{"formula": "ZrNb3O6", "sg": "R-3", "case": "gap: HSE06, wavelength: 331, period: 91, width: 27, height: 136", "xc": "Meep, on r2SCAN with the gap of HSE06", "wire-grid extinction ratio (ER) at λ = 331 nm [dB]": 26.3, "WGP transmittance at 331 nm [%]": 67}
{"formula": "zinc-blende beryllium telluride", "xc": "r2SCAN", "crystal density [g cm⁻³]": 4.99, "decomposition energy (negative if stable) [meV atom⁻¹]": -465, "atomisation energy per atom [eV per atom]": 3.50, "measured": "density = 5.09 g/cm³, cohesive energy = 661 kJ/mol (heats of formation)"}
{"formula": "Hf3Se", "sg": "Cmcm", "xc": "r2SCAN", "modulus of rigidity [GPa]": 51, "modulus of elasticity in tension [GPa]": 134}
{"formula": "Mo4C3(201) surface", "sg": "C2/m", "xc": "LDA", "WF [eV]": 4.47}
{"formula": "Hf3V4O16", "sg": "P-1", "xc": "r2SCAN+U", "BTE-calculated LTC along the a axis at 300 K using r2SCAN+U [W m-1 K-1]": 2.68, "b-axis κL at 300 K from the phonon BTE with r2SCAN+U [W m-1 K-1]": 2.63, "phonon thermal conductivity in the c direction at 300 K from the BTE with r2SCAN+U force constants [W m-1 K-1]": 2.32, "lattice thermal conductivity along the most conductive direction at 300 K (BTE, r2SCAN+U) [W m-1 K-1]": 2.89, "mean free path at which the normalized cumulative κph reaches 0.5 at 300 K in r²SCAN+U BTE calculations [nm]": 21.3, "orientation-averaged κph at 300 K with all elements monoisotopic (Boltzmann transport, r2SCAN with a Hubbard U correction) [W m-1 K-1]": 2.48}
{"formula": "Li2PdGa", "sg": "F-43m", "xc": "r2SCAN", "r2SCAN square-wire resistivity ρ (w = 8 nm, T = 300 K) [uOhm cm]": 20.2}
{"formula": "KNi2O4", "sg": "P2_1/m", "case": "temperature: 300", "xc": "Boltzmann equation in PET-OMat, on a structure that the potential relaxed and DFT didn't", "mean lattice thermal conductivity κL at 300 K (BTE, machine learning potential) [W m-1 K-1]": 6.95, "MLIP-BTE lattice thermal conductivity κL in the best-conducting direction at 300 K [W m-1 K-1]": 10.89, "MLIP-BTE phonon thermal conductivity at 300 K, minimised over all directions [W m-1 K-1]": 2.05, "MLIP-based Boltzmann-transport lattice thermal conductivity anisotropy (highest/lowest direction) at 300 K": 5.30, "isotopically pure mean κL at 300 K (MLIP, BTE) [W m-1 K-1]": 7.12, "phonon ⟨Γ/ω⟩ at 300 K (MLIP, BTE) [%]": 2.09}
{"formula": "B1 zinc monoxide", "xc": "r2SCAN", "highest principal lattice thermal conductivity (LTC) at 300 K from an r2SCAN phonon BTE calculation [W m-1 K-1]": 10.15, "r2SCAN-calculated κph/CLTE at T = 300 K [MW/m]": 0.73}
{"formula": "Ni3O4", "sg": "Cmmm", "xc": "r2SCAN+U", "bulk modulus B0 [GPa]": 165}
{"formula": "ErHgSn", "sg": "P63/mmc", "xc": "r2SCAN", "modulus of rigidity [GPa]": 33, "modulus of elasticity in tension [GPa]": 86}
{"formula": "Sc2Si4O11", "sg": "C222_1", "xc": "r2SCAN", "formation energy from the elements [eV per atom]": -3.26}
{"formula": "defect chalcopyrite cobalt thiogallate", "xc": "r2SCAN", "formation energy from the elements [eV per atom]": -0.74}
{"formula": "AlGe", "sg": "Pbca", "case": "temperature: 300", "xc": "Boltzmann equation in PET-MAD, on a structure that the potential relaxed and DFT didn't", "off-diagonal fraction κOD/κL at 300 K (phonon Boltzmann transport, MLFF) [%]": 2.49, "4ph share of the total scattering rate of heat-carrying phonons at 300 K (phonon BTE with an ML potential) [%]": 7.0, "phonon mean-free-path at a normalised accumulated thermal conductivity of 0.5 at 300 K (Peierls–Boltzmann equation, ML interatomic potential) [nm]": 104.7, "MLIP lattice thermal conductivity in the a direction at 300 K from the phonon BTE [W m-1 K-1]": 7.07, "bb component of the lattice thermal conductivity tensor at 300 K (BTE with MLIP force constants) [W m-1 K-1]": 7.37, "lattice thermal conductivity along the c axis at 300 K (BTE, MLIP) [W m-1 K-1]": 5.43}
{"formula": "MgAl2SiN4", "sg": "Pmn2_1", "xc": "DD-RSH-CAM", "computed electronic band gap [eV]": 6.56}
{"formula": "dialuminum trisulfide", "sg": "Cmc2_1", "xc": "HSE06", "formation energy from the elements [eV per atom]": -1.19, "measured": "Al2S3 (P61): formation enthalpy = -1.5 eV/atom (298 K, combustion microbomb calorimetry)"}
{"formula": "Y5Co2Bi", "sg": "I4/mcm", "xc": "PBEsol", "degree of current spin polarization (negative when minority-spin dominated) [%]": 0.00}